Computed values

monolayer MoSSe stacked on monolayer W<sub>0.75</sub>Mo<sub>0.25</sub>Se<sub>2</sub> was studied in r2SCAN+rVV10 with HSE06 band edges, where its electron barrier from W0.75Mo0.25Se2 into MoSSe equals -0.0562 eV.